DFT results

Compound & Space group & Functional & Lightness (L*) & a* value & b* coordinate in CIELAB colour space & C* (CIELAB color) \\
\hline
Ni5Zn3 & Cmmm & r2SCAN & 83 & -2 & 9 & 9 \\